{"compound": "InGaBi2", "space_group": "I-42d, no. 122", "method": "GGA-PBEsol", "remark": "without LO-TO splitting", "top zone-centre optical mode [cm⁻¹]": 177}
{"compound": "Sc3As2S", "space_group": "P-3m1, no. 164", "system": "(0001) in-plane biaxial strain of +2.4%", "method": "LDA", "remark": "without LO-TO splitting", "top zone-centre optical mode [cm⁻¹]": 301}
{"compound": "CoCN2", "space_group": "P6_3/mmc, no. 194", "system": "(0001) in-plane biaxial strain of -1%", "method": "r²SCAN", "remark": "without LO-TO splitting", "top zone-centre optical mode [cm⁻¹]": 1990}
{"compound": "HfV3N4", "space_group": "Pmm2", "method": "MACE-MPA-0 (machine-learned potential)", "remark": "without LO-TO splitting", "top zone-centre optical mode [cm⁻¹]": 599}